RbNaZnTe2 in C2/m; r²SCAN; net moment 0.00 μB per atom
Bi2 In1 Te1 in R3̄m, rhombohedral; r2SCAN+rVV10; share of sunlight that a flat surface absorbs 10 %; plasmonic quality −ε1/ε2 at 532 nm 3.00; reflectance at 532 nm 87 %; transmittance of daylight through a film 10 nm thick 26 %
Li2MgPdO3 in Pmmn; r²SCAN; free path beyond which half of the heat is carried at 300 K by the Boltzmann equation in r2SCAN 20.9 nm; mean lattice thermal conductivity with one isotope of each element at 300 K by the Boltzmann equation in r2SCAN 13.00 W/(m K); share of the heat-carrying phonons' scattering that is by four-phonon collisions at 300 K by the Boltzmann equation in r2SCAN 7 %
ScGa3Al2 in P4mm; r²SCAN; density 5.12 g/cm³; energy above competing phases 18 meV/atom; cohesive energy 3.61 eV/atom; states at Fermi level 0.34 per eV per atom
Na₂S₄O₆·2H₂O in C2, monoclinic; r²SCAN; electronic permittivity 2.54; lowest optical vibration at Γ 64 cm⁻¹; highest vibration at Γ, with the longitudinal shift 3734 cm⁻¹; mean frequency of the polar vibrations 159 cm⁻¹
NbS₃-I in P1̄, triclinic; r2SCAN+rVV10, averaged at 300 K; mean hole mass 1.61 mₑ
Ba2 Bi1 in R3̄m, rhombohedral; r²SCAN; largest atomic moment 0.06 μB; magnetisation 0.06 T; size of the spin polarisation at Fermi level 61 %; lead of parallel spins over the best other order 22 meV per magnetic atom
K4HfTe3Cl2 in Cmcm, gap: own, wavelength: 589, thickness: 500; r2SCAN+rVV10 with independent particles and r2SCAN+rVV10's gap; spread of the onset of absorption between polarisations 0.66 eV; absorption coefficient at 589 nm 1.73 per μm; limiting solar efficiency of a film 500 nm thick 18.0 %; electronic permittivity by independent particles 6.75
Cl3 K1 Sn1 in P2₁/m, monoclinic; r2SCAN+rVV10; volume 29.7 Å³ per atom
Ge1 O3 Pb1 in R3̄, rhombohedral; r²SCAN; density 6.76 g/cm³; energy above competing phases -19 meV/atom; cohesive energy 4.69 eV/atom [expt.: Ge1 O3 Pb1 (phase not stated): density = 6.54 g/cm³ (single crystal)]
Bi1 O3 Sb1 in P2₁/c, monoclinic; r2SCAN+rVV10; net moment 0.00 μB per atom
Cs2LiTl2Cl5 in I-4m2; HSE06; calculated band gap 4.68 eV
Cs1 I1 O3 in I4̄3m, cubic; r2SCAN+rVV10; change of the mean refractive index with pressure 38.94 10⁻³ per GPa; largest stress-optic coefficient 42.1 per TPa; largest acousto-optic figure of merit for longitudinal sound 101.86 10⁻¹⁵ s³/kg; largest Brillouin figure n⁷p²/ρv 804.1 10⁻⁹ m² s/kg
In4 Pa3 in P4/mbm, tetragonal; r²SCAN; density 10.49 g/cm³; cohesive energy 4.17 eV/atom; states at Fermi level 1.103 per eV per atom
O2 Se1 Y2 in P3̄m1, trigonal; r²SCAN; density 5.54 g/cm³; energy above competing phases -87 meV/atom; cohesive energy 6.71 eV/atom
Cs1 O2 Tl1 in R3̄m, rhombohedral; r²SCAN; density 8.31 g/cm³